Calculated properties

bare RuAl(110), C atom (in C5MoO5; bonded to O and Mo, and to 2 Ru of the surface; one of 2 alike) of reacted Mo(CO)6 (split into C5MoO5 (on Al and Ru) and CO (on Al and Ru)), coverage 1.00 per nm² by RPBE ΔSCF on r2SCAN+rVV10 geometries (remark: not checked against measurements; other products may be lower) -> C 1s core-level shift (work function of the adsorbate-free surface added) with respect to C bound to O and Mo in gaseous molybdenum hexacarbonyl -3.26 eV